First-principles data

Formula; Space group; System; Theory; Result
Bi2BaO6; P-31m; -; the study of doping limits (r2SCAN, against HSE06's band edges); "n-type doping limit below the conduction-band bottom -1.14 eV; p-type doping limit above the valence-band top 1.31 eV"
CuAlGeTe4; I-4; (211) surface; r2SCAN+rVV10; surface energy 0.54 J/m2